Sc3Cu2Al (P4/mmm, no. 123), (101) face, 12.3 Å film; vdW-DF3-opt2; electronic density of states near the Fermi level (within about 0.2 eV): 0.898 states/eV per atom
La3VAlS7 (P6_3, no. 173), neutral Al-on-La antisite, 24-atom cell, from the pure elements; DFT-PBEsol (remark: not the ground state); E_f: 4.35 eV